Simulation summary

When a surface Ti atom (bonded to 8 Si, and to O of the adsorbate; 0.1 Å above the adsorbate-free surface's top heavy atom; one of 2 alike) beside intact adsorbed Ti(OiPr)4 on bare C54-TiSi2(001) (coverage 0.64 per nm²) is calculated with RPBE ΔSCF on r2SCAN+rVV10 geometries (remark: its lab check passed, but had no case like this; the thin slab distorts; the surface is metastable, as it has a lower form), the core-level Ti 2p3/2 binding-energy shift (relative to the substrate's own line) is 0.83 eV.
We ran r2SCAN ΔSCF on r2SCAN+rVV10 geometries on a surface Ti atom (bonded to 5 N, and to C of the adsorbate; level with the adsorbate-free surface's top heavy atom) beside the adsorbed product of the step CoCp(CO)2 → Co(C5H5)(CO)* + CO* on TiN(100) (clean surface) (surface coverage 0.86 nm⁻²) (remark: its lab check passed, but had no case like this; the product may have lower forms) and found that its core-level Ti 2p3/2 binding-energy shift (relative to the substrate's own line) is -0.05 eV, its initial-state part of the Ti 2p3/2 shift (relative to the substrate's own line) is -0.04 eV and its final-state (screening) part of the Ti 2p3/2 shift (relative to the substrate's own line) is -0.01 eV.
When a surface Ti atom (bonded to 5 O, and to Cl of the adsorbate; 0.7 Å below the adsorbate-free surface's top heavy atom; one of 2 alike) beside intact adsorbed AlCl3 on clean anatase TiO₂(101) (surface coverage 0.86 nm⁻²) is calculated with HSE06 ΔSCF on r2SCAN+rVV10 geometries (remark: its lab check passed, but had no case like this; less sure for a transition metal in a compound), the core-level Ti 2p3/2 binding-energy shift (relative to the substrate's own line) is -0.09 eV.